1. BaNiCuAs2 (space group I-4m2), (103) face, terminated by Ni over As and, on the other side, terminated by Cu over As: r2SCAN surface energy γ̄ (mean of top and bottom surfaces) 0.56 J m⁻², average of the principal surface stresses (mean of both faces, tension positive) 0.4 N/m